Relaxed structures from a DFT study of interstitial O near the interface of amorphous Al2O3 on amorphous SiO2

They can include metastable forms and reference structures, such as a clean host or a free molecule. Learned potentials proposed many of the starting structures, and made any amorphous part.

A periodic cell (Al52O149Si35, charge +1, net moment 1 μB), relaxed in r2SCAN:
236
Lattice="11 0 0 0 11 0 0 0 24.3453" pbc="T T T"
Al 2.135 8.893 0.006
Al 5.433 1.002 0.091
Al 2.512 2.799 0.081
O 0.968 1.991 0.24
O 2.826 6.14 0.249
Si 7.082 7.434 0.273
O 3.972 8.875 0.286
O 4.135 2.151 0.43
Si 8.924 5.223 0.422
Al 6.123 4.772 0.536
O 2.224 10.581 0.651
Al 10.526 2.885 0.804
Al 0.519 0.362 0.867
O 9.701 1.399 1.226
O 7.742 4.351 1.186
O 6.066 6.504 1.189
Al 9.86 7.812 1.203
O 8.089 8.333 1.221
O 1.794 8.126 1.589
Al 3.727 10.186 1.579
O 5.146 0.22 1.712
O 2.61 3.548 1.721
O 9.543 6.1 1.667
Al 2.345 6.46 1.898
O 5.458 4.081 1.993
Al 4.191 2.921 2.121
O 10.891 3.568 2.39
Al 8.565 1.241 2.553
O 10.499 8.547 2.607
O 0.539 10.89 2.601
O 7.523 10.835 2.749
Al 7.422 9.09 2.826
O 1.188 5.563 2.865
Al 5.414 6.772 2.903
O 5.826 8.445 2.94
Al 1.225 9.242 2.89
O 7.138 2.273 3.044
Al 7.138 4.115 2.992
Al 10.332 5.186 2.983
Al 1.534 3.701 3.137
Al 5.955 0.873 3.237
O 3.649 6.51 3.163
O 3.041 9.919 3.165
O 4.437 2.007 3.607
O 8.759 4.441 3.701
O 1.64 2.034 3.916
O 6.33 5.583 3.914
Al 0.306 0.918 4.004
O 9.579 1.381 4.002
O 8.39 8.381 4.09
Al 10.193 8.009 4.341
O 2.77 4.106 4.382
O 10.204 6.27 4.352
O 0.978 8.558 4.512
Al 3.869 10.302 4.67
O 5.563 10.836 4.652
Al 3.03 5.787 4.761
Al 3.163 2.368 4.968
O 10.856 3.29 5.449
Al 9.134 5.194 5.362
Al 9.381 2.352 5.469
O 0.247 10.909 5.501
O 3.001 0.552 5.59
O 3.564 8.818 5.602
O 4.399 5.732 5.812
Al 6.215 5.949 5.75
Al 7.882 8.219 5.801
O 7.995 6.392 5.989
Al 1.879 8.344 5.971
O 8.372 3.659 6.072
O 1.989 6.601 6.118
O 7.982 10.041 6.106
Al 6.512 0.037 6.208
O 6.103 7.74 6.154
O 9.842 8.346 6.194
Al 9.7 10.412 6.48
Al 1.618 0.163 6.606
O 6.574 1.688 6.551
O 3.523 2.989 6.662
O 10.297 5.476 6.739
O 9.477 1.218 6.79
Al 4.73 8.54 6.888
O 6.095 4.609 7.011
Al 10.988 3.92 7.056
Al 7.097 3.18 7.161
Al 4.336 4.566 7.262
O 5.602 10.015 7.252
O 1.7 9.519 7.354
Al 9.825 6.924 7.632
O 1.276 1.47 7.712
O 1.559 4.247 7.689
Al 1.847 5.962 7.842
O 10.144 10.465 8.217
Al 2.534 2.816 8.253
O 3.55 5.888 8.337
Al 10.519 1.307 8.366
O 10.132 3.108 8.396
O 0.469 6.977 8.463
O 8.764 8.124 8.531
O 4.001 8.758 8.52
O 8.715 5.698 8.751
O 7.351 3.3 8.958
O 4.255 3.614 8.959
Al 2.434 9.39 9.022
Al 5.716 9.622 8.999
Al 8.942 9.712 9.257
O 7.332 10.402 9.324
Al 8.975 4.048 9.357
Al 7.739 7.002 9.417
O 6.22 7.931 9.63
O 5.064 0.134 9.711
Al 5.823 3.651 9.844
O 1.93 2.735 9.937
O 2.435 10.87 9.962
Al 3.72 5.354 10.141
O 10.844 1.034 10.199
O 1.76 5.465 10.168
Al 0.679 6.892 10.248
O 1.898 8.22 10.317
O 5.614 5.298 10.394
Al 6.676 0.657 10.521
Al 1.594 1.247 10.823
O 8.302 1.246 10.924
O 9.781 4.168 10.899
O 9.511 9.882 10.873
O 5.915 2.412 11.115
O 4.003 6.88 11.134
Al 4.037 10.843 11.107
Si 9.655 0.432 11.231
O 7.779 6.753 11.15
Al 5.861 6.98 11.238
O 10.316 7.271 11.187
Al 1.52 3.96 11.265
Si 2.936 7.999 11.634
O 3.323 4.16 11.681
O 3.697 9.34 11.879
O 5.821 10.918 11.944
O 3.093 1.002 12.051
O 0.947 2.395 12.196
O 7.592 3.988 12.24
Si 9.053 7.092 12.161
Si 9.171 4.304 12.396
Si 6.437 2.966 12.612
O 0.906 5.003 12.569
O 10.19 0.65 12.74
O 2.004 7.402 12.792
O 6.014 7.764 12.809
O 9.264 5.766 13.056
O 8.578 8.257 13.169
Si 10.797 2.039 13.33
O 5.311 3.875 13.337
Si 3.706 4.026 13.28
O 9.742 3.226 13.422
Si 6.092 0.245 13.51
O 6.858 1.692 13.519
Si 1.651 6.004 13.574
Si 3.234 1.107 13.691
Si 7.08 8.412 13.828
O 3.108 2.691 14.002
O 3.07 5.31 14.042
O 6.886 10.017 14.144
O 4.644 0.5 14.18
O 2.104 0.195 14.385
O 0.683 6.39 14.78
O 0.2 1.798 14.866
O 7.029 7.72 15.29
Si 1.06 0.62 15.554
O 0.158 10.399 16.055
Si 10.99 6.492 16.219
O 9.784 5.43 16.439
O 10.388 7.976 16.455
O 1.899 1.205 16.783
Si 6.845 7.804 16.889
Si 10.676 9.371 17.208
O 1.129 6.185 17.311
O 5.397 7.186 17.277
O 7.03 9.382 17.363
O 8.132 1.156 17.601
O 7.813 6.718 17.601
O 1.623 3.613 17.695
Si 8.847 5.497 17.769
O 3.125 8.126 17.841
O 8.219 3.985 17.965
O 9.414 9.942 18.016
Si 1.869 2.086 18.117
Si 7.937 10.559 18.087
Si 1.841 5.11 18.259
O 3.413 5.524 18.261
Si 4.176 6.968 18.276
O 0.758 9.151 18.371
Si 8.033 2.491 18.59
O 3.293 1.964 18.887
Si 2.246 8.97 18.886
O 9.763 6.006 19.018
O 2.925 10.401 19.084
O 0.768 1.439 19.152
O 6.556 2.292 19.259
O 7.311 10.763 19.586
O 1.119 5.125 19.722
O 9.095 2.357 19.843
O 4.611 7.184 19.845
Si 3.401 0.696 19.892
Si 6.396 0.968 20.197
O 4.893 0.457 20.345
Si 10.679 5.628 20.294
O 2.261 8.165 20.3
Si 0.826 1.252 20.779
Si 3.561 7.54 21.031
O 9.714 4.608 21.103
O 2.386 0.96 21.153
Si 9.697 3.023 21.205
O 10.892 0.109 21.423
O 0.255 2.614 21.417
O 0.044 6.697 21.422
O 6.761 1.386 21.69
O 3.175 6.221 21.893
O 4.259 8.623 22.006
O 9.915 8.861 22.081
O 8.881 2.564 22.527
Si 0.009 7.779 22.588
Si 10.067 10.367 22.606
Si 7.827 1.39 22.875
O 1.496 8.362 22.878
O 8.604 10.982 22.864
O 2.58 3.924 23.136
O 5.72 4.047 23.245
Si 3.193 5.375 23.239
Si 4.957 9.181 23.321
O 5.14 10.748 23.312
O 4.907 5.205 23.559
O 6.332 8.352 23.573
O 7.95 6.237 23.892
O 10.488 7.294 24.044
O 10.803 10.289 24.056
O 10.017 4.246 24.197
O 7.021 1.649 24.253

A periodic cell (Al52O149Si35, charge +1, net moment 1 μB), relaxed in r2SCAN:
236
Lattice="11 0 0 0 11 0 0 0 24.3453" pbc="T T T"
Al 2.43 2.914 0.031
Al 5.53 1.062 0.115
Al 2.295 8.55 0.054
O 0.958 1.981 0.219
O 2.817 6.444 0.257
Si 7.027 7.399 0.258
O 4.077 8.9 0.31
Si 8.743 5.157 0.454
O 2.168 10.411 0.595
Al 5.759 4.699 0.695
Al 0.58 0.297 0.761
Al 10.467 2.828 0.763
O 4.965 2.837 0.883
O 9.639 1.383 1.232
O 7.492 4.359 1.194
O 5.995 6.531 1.189
Al 9.769 7.767 1.232
O 8.016 8.309 1.246
Al 3.676 10.219 1.537
O 5.026 0.332 1.691
O 2.639 3.444 1.714
O 9.466 6.033 1.663
O 1.809 8.111 1.712
Al 2.353 6.474 1.972
O 10.887 3.551 2.336
O 5.357 4.496 2.443
Al 8.49 1.263 2.531
O 0.533 10.934 2.549
O 10.459 8.566 2.585
Al 4.109 3.323 2.659
O 7.432 10.861 2.719
Al 7.357 9.101 2.835
O 1.214 5.498 2.912
Al 5.454 6.722 2.945
Al 1.199 9.287 2.878
O 7.074 2.329 3.037
Al 10.32 5.164 2.971
O 5.786 8.424 3.019
Al 1.5 3.646 3.095
Al 7.138 4.192 3.078
Al 5.885 0.914 3.219
O 3.657 6.524 3.215
O 3.018 9.98 3.152
O 4.455 2.003 3.748
O 8.792 4.398 3.715
Al 0.258 0.93 3.968
O 9.527 1.395 3.983
O 1.607 2.059 3.99
O 6.521 5.734 4.076
O 8.359 8.428 4.104
O 3 4.044 4.159
O 10.168 6.302 4.309
Al 10.163 8.047 4.323
O 0.954 8.584 4.498
O 5.55 10.842 4.647
Al 3.075 5.752 4.748
Al 3.869 10.276 4.652
Al 3.155 2.279 5.029
Al 9.345 2.393 5.435
O 10.831 3.323 5.428
Al 9.136 5.236 5.361
O 0.219 10.929 5.473
O 2.991 0.509 5.617
O 3.559 8.793 5.588
O 4.422 5.693 5.821
Al 7.881 8.276 5.826
Al 6.256 5.993 5.858
Al 1.868 8.321 5.934
O 8.349 3.705 6.08
O 8.077 6.463 6.136
O 1.991 6.562 6.059
O 7.95 10.088 6.125
Al 6.475 0.078 6.204
O 6.116 7.759 6.24
O 9.835 8.412 6.175
Al 9.678 10.442 6.456
Al 1.579 0.141 6.599
O 6.539 1.729 6.565
O 3.464 3.024 6.649
O 10.327 5.489 6.718
O 9.465 1.257 6.764
Al 4.713 8.573 6.892
Al 10.95 3.916 7.052
O 6.102 4.65 7.102
Al 7.098 3.203 7.189
Al 4.329 4.568 7.288
O 1.681 9.492 7.333
O 5.561 10.058 7.253
Al 9.75 6.91 7.59
O 1.256 1.465 7.701
O 1.516 4.241 7.699
Al 1.795 5.958 7.787
O 10.119 10.492 8.197
Al 2.498 2.819 8.257
O 3.488 5.877 8.339
Al 10.495 1.319 8.355
O 10.105 3.115 8.402
O 0.439 6.977 8.436
O 8.743 8.133 8.526
O 3.987 8.759 8.523
O 8.71 5.7 8.773
O 4.237 3.599 8.949
O 7.346 3.298 8.987
Al 2.412 9.384 9.008
Al 5.704 9.633 8.996
Al 8.927 9.723 9.239
O 7.317 10.413 9.316
Al 8.966 4.053 9.383
Al 7.728 7.012 9.427
O 6.208 7.942 9.647
O 5.048 0.143 9.707
Al 5.801 3.654 9.847
O 1.903 2.739 9.937
O 2.412 10.867 9.946
O 10.825 1.04 10.194
Al 3.682 5.362 10.152
O 1.717 5.468 10.209
Al 0.641 6.901 10.217
O 1.869 8.22 10.309
O 5.577 5.3 10.396
Al 6.66 0.662 10.519
Al 1.575 1.245 10.814
O 8.285 1.246 10.93
O 9.79 4.165 10.917
O 9.501 9.884 10.856
O 5.895 2.41 11.116
O 3.978 6.889 11.134
Al 4.019 10.843 11.094
Si 9.64 0.433 11.226
O 7.757 6.743 11.158
Al 5.84 6.983 11.248
O 10.294 7.267 11.186
Al 1.488 3.954 11.275
Si 2.907 8.007 11.628
O 3.3 4.16 11.678
O 3.668 9.347 11.874
O 5.808 10.909 11.937
O 3.083 1.016 12.024
O 0.927 2.396 12.199
O 7.585 3.978 12.235
Si 9.034 7.089 12.164
Si 9.159 4.303 12.408
Si 6.426 2.958 12.61
O 0.901 5.009 12.597
O 10.173 0.648 12.737
O 1.989 7.41 12.799
O 5.997 7.745 12.832
O 9.25 5.766 13.063
O 8.56 8.259 13.166
Si 10.781 2.034 13.335
O 5.302 3.872 13.33
Si 3.699 4.024 13.273
O 9.731 3.227 13.436
Si 6.072 0.235 13.504
O 6.84 1.682 13.516
Si 1.663 6.019 13.595
Si 3.216 1.107 13.665
Si 7.067 8.402 13.843
O 3.094 2.69 13.988
O 3.079 5.314 14.038
O 6.857 10.007 14.15
O 4.619 0.495 14.164
O 2.069 0.186 14.322
O 0.715 6.399 14.815
O 0.19 1.797 14.868
O 7.054 7.721 15.312
Si 1.08 0.627 15.534
O 0.184 10.43 16.093
Si 0.056 6.503 16.272
O 9.851 5.445 16.491
O 10.471 7.991 16.514
O 2.005 1.238 16.689
Si 6.897 7.802 16.917
O 1.2 6.171 17.347
O 5.463 7.16 17.317
Si 10.732 9.399 17.256
O 7.082 9.381 17.386
O 8.179 1.149 17.584
O 7.892 6.739 17.63
O 1.673 3.604 17.705
Si 8.906 5.501 17.813
O 3.149 8.04 17.823
O 8.264 3.992 17.953
Si 1.932 2.063 18.06
O 9.459 9.942 18.067
Si 7.979 10.566 18.109
Si 1.906 5.089 18.297
O 3.485 5.482 18.312
Si 4.234 6.935 18.31
O 0.844 9.215 18.394
Si 8.073 2.493 18.561
O 3.327 1.931 18.874
Si 2.337 8.953 18.864
O 0.801 1.345 19.01
O 3.134 10.339 18.958
O 9.803 5.967 19.093
O 6.58 2.312 19.196
O 7.334 10.805 19.596
Si 3.46 0.634 19.841
O 9.132 2.344 19.812
O 1.179 5.106 19.753
O 4.665 7.217 19.864
Si 6.424 1.029 20.188
O 2.323 8.196 20.301
O 4.931 0.513 20.393
Si 10.743 5.577 20.358
Si 0.83 1.125 20.631
O 2.36 0.763 21.044
Si 3.626 7.593 21.061
O 10.786 0.039 21.196
Si 9.802 2.93 21.178
O 9.804 4.519 21.152
O 0.368 2.52 21.288
O 0.106 6.616 21.517
O 6.813 1.556 21.647
O 3.275 6.316 21.97
O 4.277 8.743 21.996
O 9.945 8.782 22.022
Si 10.006 10.329 22.431
O 9.092 2.352 22.512
Si 0.044 7.76 22.628
O 8.483 10.829 22.621
Si 7.883 1.316 22.81
O 1.504 8.406 22.894
O 2.332 4.219 23.3
Si 3.328 5.478 23.343
Si 5.028 9.227 23.316
O 5.283 10.778 23.345
O 6.36 8.326 23.51
O 4.847 5.021 23.641
O 7.966 6.265 23.891
O 10.706 10.458 23.878
O 10.536 7.372 24.112
O 7.164 1.573 24.223
O 4.1 2.174 24.181
O 9.811 4.16 24.226

A periodic cell (Al52O149Si35, charge +2), relaxed in r2SCAN:
236
Lattice="11 0 0 0 11 0 0 0 24.3453" pbc="T T T"
Al 2.341 8.476 0.04
Al 5.361 0.953 0.118
Al 2.512 2.853 0.131
O 2.709 6.316 0.151
Si 7.156 7.378 0.251
O 1.05 1.925 0.365
Si 8.965 5.14 0.417
O 4.162 8.652 0.363
O 4.085 2.125 0.49
Al 6.134 4.722 0.521
O 2.386 10.295 0.602
Al 0.864 0.197 0.767
Al 10.535 2.793 0.84
O 9.483 1.502 1.196
O 7.76 4.308 1.183
O 6.131 6.465 1.173
Al 9.872 7.767 1.232
O 8.113 8.289 1.243
O 9.61 6.035 1.647
Al 3.849 9.975 1.62
O 5.143 0.163 1.737
O 2.648 3.678 1.746
O 1.849 8.001 1.691
Al 2.361 6.322 1.926
O 5.482 4.062 2.005
Al 4.196 2.93 2.152
O 10.925 3.531 2.403
O 0.627 10.846 2.516
Al 8.518 1.234 2.571
O 10.519 8.527 2.618
Al 7.413 9.065 2.822
O 7.503 10.809 2.782
Al 5.445 6.728 2.875
O 5.804 8.422 2.916
Al 1.265 9.179 2.897
Al 7.145 4.081 2.987
Al 10.346 5.138 3
O 1.197 5.519 2.966
O 7.11 2.251 3.113
O 3.691 6.403 3.146
Al 1.539 3.66 3.185
O 3.071 9.843 3.188
Al 5.936 0.841 3.254
O 4.43 1.984 3.616
O 8.772 4.403 3.705
Al 0.326 0.85 3.929
O 1.655 1.984 3.905
O 6.362 5.565 3.919
O 9.609 1.343 3.974
O 8.383 8.359 4.091
O 10.177 6.255 4.348
Al 10.194 7.998 4.343
O 2.778 4.05 4.428
O 0.98 8.53 4.532
Al 3.872 10.256 4.692
O 5.556 10.81 4.675
Al 3.03 5.743 4.766
Al 3.178 2.317 4.98
Al 9.418 2.338 5.424
O 10.877 3.309 5.414
Al 9.129 5.175 5.367
O 0.254 10.879 5.465
O 3.006 0.517 5.597
O 3.565 8.779 5.631
Al 6.221 5.928 5.75
O 4.406 5.7 5.813
Al 7.882 8.201 5.805
O 8 6.373 6.003
Al 1.879 8.309 5.989
O 8.397 3.625 6.069
O 1.995 6.564 6.127
O 7.986 10.024 6.11
Al 6.513 0.01 6.216
O 6.105 7.716 6.16
O 9.844 8.33 6.193
Al 9.707 10.395 6.46
Al 1.61 0.137 6.592
O 6.586 1.658 6.584
O 3.544 2.944 6.679
O 10.3 5.46 6.737
O 9.514 1.21 6.755
Al 4.736 8.508 6.909
Al 0.005 3.904 7.04
O 6.108 4.58 7.005
Al 7.119 3.159 7.162
Al 4.35 4.538 7.265
O 5.609 9.987 7.264
O 1.692 9.502 7.361
Al 9.832 6.918 7.625
O 1.281 1.448 7.701
O 1.579 4.221 7.678
Al 1.858 5.938 7.858
O 10.133 10.463 8.206
Al 2.543 2.786 8.258
O 3.569 5.875 8.335
Al 10.531 1.295 8.356
O 10.144 3.095 8.381
O 0.474 6.965 8.457
O 8.762 8.115 8.523
O 3.999 8.75 8.537
O 8.729 5.689 8.748
O 7.369 3.29 8.957
O 4.265 3.605 8.964
Al 2.43 9.387 9.028
Al 5.708 9.617 9.011
Al 8.936 9.703 9.244
Al 8.992 4.038 9.348
O 7.326 10.387 9.344
Al 7.738 6.988 9.403
O 6.217 7.919 9.619
O 5.061 0.136 9.715
Al 5.84 3.649 9.839
O 1.935 2.719 9.938
O 2.435 10.864 9.974
Al 3.732 5.339 10.143
O 1.768 5.453 10.138
O 10.849 1.024 10.193
Al 0.685 6.883 10.241
O 1.9 8.21 10.318
O 5.626 5.296 10.386
Al 6.668 0.661 10.527
Al 1.595 1.24 10.838
O 8.304 1.238 10.916
O 9.794 4.161 10.89
O 9.505 9.878 10.864
O 5.92 2.416 11.114
O 7.782 6.758 11.139
O 4.005 6.866 11.139
Al 4.038 10.846 11.118
Si 9.661 0.432 11.225
Al 5.862 6.977 11.229
O 10.32 7.279 11.175
Al 1.519 3.954 11.255
Si 2.942 7.994 11.633
O 3.318 4.161 11.678
O 3.718 9.327 11.868
O 5.815 10.933 11.951
O 3.08 0.985 12.075
Si 9.058 7.097 12.148
O 0.944 2.402 12.198
O 7.594 3.999 12.223
Si 9.174 4.304 12.384
O 0.9 5.037 12.528
Si 6.436 2.984 12.61
O 10.193 0.647 12.732
O 2.006 7.416 12.797
O 6.033 7.788 12.786
O 9.27 5.77 13.039
O 8.591 8.269 13.15
Si 10.792 2.039 13.329
O 5.311 3.9 13.326
Si 3.703 4.036 13.279
O 9.739 3.228 13.414
Si 6.099 0.265 13.514
O 6.861 1.713 13.518
Si 1.636 6.017 13.567
Si 3.24 1.113 13.714
Si 7.097 8.437 13.811
O 3.117 2.7 14.004
O 3.046 5.313 14.037
O 6.909 10.038 14.131
O 4.655 0.51 14.194
O 2.123 0.217 14.442
O 0.641 6.394 14.755
O 0.18 1.793 14.864
O 7.041 7.738 15.266
Si 1.056 0.648 15.587
O 0.19 10.405 16.093
Si 10.945 6.533 16.192
O 9.759 5.454 16.442
O 10.315 8.012 16.404
O 1.839 1.284 16.824
Si 6.843 7.855 16.859
O 5.377 7.281 17.237
Si 10.652 9.371 17.21
O 1.098 6.296 17.286
O 7.041 9.431 17.317
O 8.112 1.203 17.608
O 1.659 3.737 17.635
O 7.78 6.754 17.589
Si 8.812 5.53 17.764
O 3.164 8.299 17.883
O 8.165 4.029 17.969
O 9.406 9.99 18.013
Si 1.855 2.222 18.115
Si 7.927 10.601 18.074
Si 1.831 5.227 18.226
O 3.392 5.664 18.232
Si 4.178 7.089 18.267
O 0.696 9.048 18.385
Si 7.985 2.534 18.597
O 3.283 2.046 18.867
Si 2.187 9.031 18.933
O 9.727 6.053 19.008
O 0.73 1.71 19.197
O 2.66 10.535 19.169
O 6.509 2.301 19.264
O 7.278 10.776 19.565
O 1.108 5.213 19.691
O 4.644 7.243 19.833
Si 3.329 0.796 19.898
O 9.037 2.432 19.857
O 4.822 0.412 20.245
Si 6.326 0.953 20.169
Si 10.673 5.717 20.275
O 2.285 8.192 20.32
Si 0.791 1.371 20.794
Si 3.581 7.532 21.022
O 9.743 4.684 21.098
O 2.369 1.179 21.176
Si 9.575 3.114 21.235
O 10.952 0.084 21.282
O 0.014 6.805 21.393
O 0.066 2.571 21.598
O 6.625 1.332 21.687
O 3.168 6.181 21.827
O 4.276 8.535 22.077
O 9.905 8.948 22.116
O 8.574 2.812 22.471
Si 10.104 10.486 22.539
Si 0.014 7.86 22.595
O 8.676 0.197 22.733
Si 7.722 1.485 22.843
O 1.513 8.387 22.897
O 2.486 3.979 23.195
O 5.687 4.121 23.23
Si 3.161 5.406 23.217
Si 5.042 9.086 23.354
O 5.118 10.66 23.37
O 6.461 8.312 23.519
O 4.8 5.226 23.671
O 8.042 6.193 23.885
O 10.833 10.475 23.969
O 10.51 7.363 24.05
O 6.916 1.657 24.228
O 10.075 4.167 24.206

A periodic cell (Al52O149Si35, charge +2), relaxed in r2SCAN:
236
Lattice="11 0 0 0 11 0 0 0 24.3453" pbc="T T T"
Al 5.507 0.998 0.141
Al 2.457 2.899 0.057
Al 2.357 8.439 0.056
O 2.808 6.413 0.237
Si 7.06 7.342 0.25
O 1.006 1.94 0.284
Si 8.779 5.093 0.447
O 4.146 8.766 0.368
O 2.286 10.327 0.585
Al 0.754 0.225 0.744
Al 5.785 4.649 0.696
Al 10.501 2.78 0.811
O 4.977 2.8 0.916
O 9.561 1.416 1.236
O 7.523 4.308 1.197
O 6.023 6.483 1.182
Al 9.78 7.735 1.234
O 8.027 8.262 1.251
O 9.513 5.987 1.644
Al 3.753 10.096 1.577
O 5.042 0.277 1.724
O 2.658 3.466 1.731
O 1.812 8.052 1.713
Al 2.365 6.418 1.974
O 10.911 3.52 2.368
O 5.382 4.47 2.452
O 0.583 10.893 2.522
Al 8.48 1.241 2.556
O 10.47 8.534 2.59
Al 4.127 3.304 2.678
O 7.437 10.83 2.743
Al 7.361 9.069 2.834
O 1.225 5.471 2.945
Al 5.468 6.681 2.934
Al 1.219 9.231 2.885
Al 10.341 5.137 2.98
O 5.785 8.392 3.003
O 7.075 2.301 3.078
Al 1.52 3.619 3.126
Al 7.152 4.158 3.082
Al 5.888 0.883 3.242
O 3.672 6.48 3.209
O 3.036 9.905 3.173
O 8.807 4.376 3.718
O 4.463 1.975 3.76
Al 0.281 0.881 3.947
O 9.555 1.359 3.981
O 1.621 2.021 3.998
O 6.541 5.708 4.08
O 8.361 8.399 4.11
O 3.013 4.012 4.184
O 10.165 6.28 4.313
Al 10.167 8.026 4.327
O 0.96 8.545 4.508
Al 3.876 10.232 4.673
O 5.553 10.806 4.664
Al 3.076 5.729 4.755
Al 3.172 2.244 5.041
Al 9.372 2.371 5.421
O 10.852 3.316 5.418
Al 9.136 5.215 5.366
O 0.235 10.891 5.463
O 3.003 0.476 5.624
O 3.562 8.755 5.614
O 4.434 5.668 5.817
Al 7.886 8.252 5.834
Al 6.263 5.971 5.86
Al 1.868 8.287 5.953
O 8.369 3.674 6.076
O 8.082 6.439 6.14
O 1.997 6.528 6.075
O 7.963 10.062 6.135
Al 6.485 0.044 6.212
O 6.122 7.735 6.248
O 9.845 8.388 6.178
Al 9.694 10.411 6.452
Al 1.588 0.114 6.598
O 6.572 1.694 6.579
O 9.502 1.234 6.748
O 3.486 2.987 6.661
O 10.328 5.464 6.718
Al 4.72 8.539 6.912
Al 10.97 3.895 7.051
O 6.114 4.62 7.096
Al 7.116 3.179 7.19
Al 4.341 4.542 7.285
O 1.681 9.472 7.345
O 5.569 10.03 7.262
Al 9.767 6.897 7.59
O 1.269 1.44 7.7
O 1.538 4.215 7.694
Al 1.815 5.932 7.817
O 10.117 10.477 8.2
Al 2.514 2.792 8.264
O 3.519 5.865 8.331
Al 10.515 1.298 8.357
O 10.117 3.092 8.395
O 0.446 6.961 8.431
O 8.745 8.116 8.517
O 3.991 8.752 8.541
O 8.726 5.681 8.77
O 7.361 3.281 8.985
O 4.244 3.587 8.955
Al 2.414 9.38 9.019
Al 5.697 9.625 9.006
Al 8.923 9.704 9.233
O 7.314 10.393 9.335
Al 8.981 4.033 9.379
Al 7.73 6.988 9.409
O 6.21 7.926 9.627
O 5.049 0.142 9.712
Al 5.816 3.648 9.84
O 1.908 2.72 9.942
O 2.419 10.86 9.963
Al 3.694 5.344 10.146
O 10.836 1.019 10.196
O 1.734 5.453 10.166
Al 0.655 6.885 10.213
O 1.876 8.209 10.307
O 5.593 5.295 10.383
Al 6.655 0.664 10.523
Al 1.582 1.234 10.836
O 8.292 1.236 10.915
O 9.81 4.148 10.91
O 9.489 9.874 10.856
O 5.905 2.413 11.115
O 7.762 6.742 11.145
O 3.984 6.872 11.13
Al 4.026 10.842 11.108
Si 9.646 0.427 11.225
Al 5.84 6.976 11.225
O 10.299 7.269 11.167
Al 1.49 3.948 11.264
Si 2.916 7.996 11.622
O 3.301 4.158 11.673
O 3.692 9.33 11.863
O 5.808 10.924 11.945
O 3.08 0.995 12.057
Si 9.041 7.087 12.147
O 0.929 2.385 12.208
O 7.598 3.986 12.216
Si 9.176 4.297 12.399
Si 6.432 2.979 12.606
O 0.891 5.015 12.56
O 10.17 0.638 12.735
O 1.986 7.412 12.787
O 6.013 7.782 12.786
O 9.26 5.766 13.046
O 8.574 8.264 13.143
Si 10.778 2.022 13.34
O 5.308 3.9 13.317
Si 3.7 4.038 13.27
O 9.733 3.221 13.434
Si 6.09 0.259 13.507
O 6.856 1.706 13.512
Si 1.641 6.016 13.568
Si 3.236 1.118 13.696
Si 7.082 8.43 13.807
O 3.111 2.704 13.996
O 3.058 5.321 14.029
O 6.892 10.031 14.131
O 4.647 0.513 14.184
O 2.114 0.214 14.406
O 0.66 6.402 14.762
O 0.162 1.765 14.875
O 7.035 7.727 15.262
Si 1.075 0.636 15.577
O 0.248 10.379 16.109
Si 10.989 6.528 16.209
O 10.34 7.998 16.424
O 9.817 5.436 16.461
O 1.886 1.291 16.786
Si 6.877 7.852 16.859
Si 10.691 9.356 17.225
O 1.161 6.296 17.284
O 5.421 7.294 17.282
O 7.091 9.429 17.302
O 8.127 1.198 17.561
O 1.761 3.745 17.612
O 7.827 6.751 17.573
Si 8.857 5.53 17.771
O 3.205 8.309 17.92
O 8.201 4.031 17.967
O 9.453 10.005 18.012
Si 1.932 2.223 18.08
Si 7.969 10.602 18.053
Si 1.897 5.229 18.226
O 3.45 5.683 18.275
Si 4.228 7.111 18.321
O 0.719 9.01 18.407
Si 8.02 2.522 18.558
O 3.361 2.007 18.816
O 9.768 6.066 19.016
Si 2.203 9.01 18.971
O 0.804 1.733 19.167
O 6.549 2.296 19.241
O 2.648 10.523 19.211
O 7.335 10.783 19.549
O 1.149 5.19 19.677
O 9.096 2.381 19.792
Si 3.38 0.783 19.878
O 4.691 7.285 19.881
Si 6.358 0.943 20.138
O 4.872 0.362 20.187
Si 10.721 5.686 20.272
O 2.299 8.147 20.342
Si 0.867 1.356 20.755
O 9.771 4.63 21.035
Si 3.625 7.563 21.078
O 0.08 0.02 21.194
O 2.448 1.225 21.155
Si 9.621 3.061 21.175
O 0.06 6.705 21.453
O 0.098 2.516 21.573
O 6.61 1.353 21.662
O 3.293 6.252 21.947
O 9.967 8.893 22.021
O 4.239 8.686 22.064
O 8.601 2.762 22.384
Si 10.161 10.44 22.405
O 8.721 0.143 22.48
Si 0.024 7.811 22.608
Si 7.786 1.415 22.754
O 1.506 8.378 22.918
O 2.335 4.178 23.299
Si 3.336 5.431 23.331
Si 5.047 9.144 23.357
O 5.247 10.699 23.396
O 6.406 8.272 23.49
O 4.847 4.974 23.658
O 7.993 6.201 23.888
O 10.785 10.494 23.884
O 10.487 7.389 24.07
O 7.122 1.524 24.204
O 4.111 2.141 24.215
O 9.866 4.1 24.231
